Computed values

| crystal | space group | theory | bulk modulus B [GPa] |
|---|---|---|---|
| PbHgTe$_{2}$ | #123 | PBEsol | 47 |
| Rb$_{5}$CuSe$_{3}$ | #189 | PET-MAD-S 1.6 (machine-learned potential) | 13 |